DFT results

Task: estimate the DFT (LDA) result for a (010)-oriented surface of monoclinic Ni-Sn-Bi compound Ni$_3$Sn$_3$Bi in Cm, #8 (thickness t = 10.2 Å).
Answer: density of states within about 0.2 eV of the Fermi level 0.591 states/eV per atom

Q: What does DFT (LDA) give for a (001)-oriented surface of C54-TiSi$_2$ (thickness t = 6.4 Å)?
A: The density of states within about 0.2 eV of the Fermi level is 0.878 states/eV per atom.